First-principles data

When the etch step (*Si)SnF3 + *Si-F → *Si + *Si + SnF4(g) (SnF4 leaving, with a neighbour's F; once the site has reacted with 2 F2; Sn in place of the reacting Si atom) on F-Si(100) surface (2×1, 1 F on each dimer atom) (periodic slab with a lateral area of 1.18 nm²) is calculated with HSE06-D3(BJ)//r²SCAN+rVV10 (remark: r2SCAN+rVV10 missed its lab check on desorption; may include the relief of strain in an etched pit), the reaction energy to separated products is 3.03 eV.